DFT results

Si-I, aluminum at an interstitial site, T_d configuration in charge state +1; HSE06 at r2SCAN's lattice; Al–Si separation averaged over 4 neighbours of the defect's aluminum atom (64-site supercell, single-k-point sampling): 2.479 angstrom